r²SCAN gives the (100) facet of CuFNaO4S (space group C2/c) (terminated by O over O and NaCuSF) an out-of-plane displacement of outer oxygen atoms (positive away from the slab centre) of -0.01 Å.

r²SCAN gives the (101) facet of BaO4TlV (space group Pnma) (terminated by 2 O over Tl) an out-of-plane displacement of outer oxygen atoms (positive away from the slab centre) of -0.09 Å.

r²SCAN gives the (210) facet of rock-salt CsF (space group Fm-3m) (terminated by CsF over CsF) an out-of-plane displacement of outer cesium atoms (positive away from the slab centre) of -0.04 Å and an out-of-plane displacement of outer fluorine atoms (positive away from the slab centre) of -0.18 Å.

r2SCAN+U gives the (110) facet of Cs2F6KMo (space group Fm-3m) (terminated by 2 F over Cs2KMoF2) an out-of-plane displacement of outer fluorine atoms (positive away from the slab centre) of -0.23 Å.

r2SCAN+U gives the (11-1) facet of MnO5Se2 (space group C2/c) (terminated by O over Se) an out-of-plane displacement of outer oxygen atoms (positive away from the slab centre) of -0.10 Å.

r2SCAN+U predicts that the (110) facet of CaNiO6Si2 (space group C2/c) (terminated by O over Ni) has an out-of-plane displacement of outer oxygen atoms (positive away from the slab centre) of 0.02 Å.

r²SCAN gives the (001) surface of SrCrO4 (space group P21/c) (ending in O over 2 O) an out-of-plane displacement of outer oxygen atoms (positive away from the slab centre) of -0.01 Å.

r²SCAN predicts that the (100) facet of O7Ru2Yb2 (space group Fd-3m) (terminated by half a plane of Yb2Ru2 over O) has an out-of-plane displacement of outer ytterbium atoms (positive away from the slab centre) of -0.42 Å and an out-of-plane displacement of outer ruthenium atoms (positive away from the slab centre) of -0.91 Å.

r²SCAN gives the (110) surface of Cr3IrN (space group Pm-3m) (ending in half a plane of Cr over CrIrN) an out-of-plane displacement of outer chromium atoms (positive away from the slab centre) of -0.24 Å.

r²SCAN gives the (001) facet of CoRh2Sn (space group I4/mmm) (terminated by half a plane of CoSn over 2 Rh) an out-of-plane displacement of outer cobalt atoms (positive away from the slab centre) of -0.35 Å and an out-of-plane displacement of outer tin atoms (positive away from the slab centre) of -0.19 Å.

r²SCAN gives the (11-20) facet of O8SiSn6 (space group P6_3mc) (terminated by 2 Sn over O) an out-of-plane displacement of outer tin atoms (positive away from the slab centre) of -0.10 Å.

r2SCAN+rVV10 gives the (10-14) facet of H6HfNa2O6 (space group R-3) (terminated by H over OH, NaOH and O) an out-of-plane displacement of outer hydrogen atoms (positive away from the slab centre) of -0.25 Å.

r²SCAN gives the (100) facet of Sb4Ta5 (space group I4/m) (terminated by Sb over Ta) an out-of-plane displacement of outer antimony atoms (positive away from the slab centre) of 0.42 Å.

r²SCAN predicts that the (100) facet of CdCu2Gd2 (space group P4/mbm) (terminated by half a plane of Cd over Cu) has an out-of-plane displacement of outer cadmium atoms (positive away from the slab centre) of -0.30 Å.

r2SCAN+U gives the (10-1) surface of Y3VO5(OH)3 (space group P21/m) (ending in Y over O3H2) an out-of-plane displacement of outer yttrium atoms (positive away from the slab centre) of -0.33 Å.

r²SCAN predicts that the (001) facet of S4Tm2Zn (space group Pnma) (terminated by Zn over half a plane of S, S and 4 Tm) has an out-of-plane displacement of outer zinc atoms (positive away from the slab centre) of -0.35 Å.

r2SCAN+rVV10 predicts that the (100) facet of CsCuLa2Se4 (space group Cmcm) (terminated by CsCuLa2Se4 over CsCuLa2Se4) has an out-of-plane displacement of outer cesium atoms (positive away from the slab centre) of 0.20 Å, an out-of-plane displacement of outer copper atoms (positive away from the slab centre) of -0.57 Å and an out-of-plane displacement of outer lanthanum atoms (positive away from the slab centre) of -0.23 Å.

r²SCAN predicts that the (110) facet of AlPt3 (space group Pm-3m) (terminated by half a plane of Pt over PtAl) has an out-of-plane displacement of outer platinum atoms (positive away from the slab centre) of -0.19 Å.

r²SCAN gives the (100) facet of AgCaF3 (space group Pnma) (terminated by 2 F over AgF) an out-of-plane displacement of outer fluorine atoms (positive away from the slab centre) of -0.52 Å.

r²SCAN gives the (20-1) facet of Ag2Ca3In4 (space group C2/m) (terminated by half a plane of Ca over Ag) an out-of-plane displacement of outer calcium atoms (positive away from the slab centre) of -0.12 Å.

r²SCAN gives the (100) facet of Al2La3Ni4 (space group C2/m) (terminated by half a plane of La over Ni) an out-of-plane displacement of outer lanthanum atoms (positive away from the slab centre) of -0.33 Å.

r²SCAN predicts that the (10-1) facet of NiPTa2 (space group P2_1/m) (terminated by P over Ta) has an out-of-plane displacement of outer phosphorus atoms (positive away from the slab centre) of 0.02 Å.

r²SCAN gives the (11-1) facet of CrO4Sn (space group P2_1/c) (terminated by O over O and Cr2Sn2O4) an out-of-plane displacement of outer oxygen atoms (positive away from the slab centre) of -0.08 Å.

r²SCAN gives the (001) facet of ScSe2 (space group C2/m) (terminated by Se over ScSe) an out-of-plane displacement of outer selenium atoms (positive away from the slab centre) of 0.00 Å.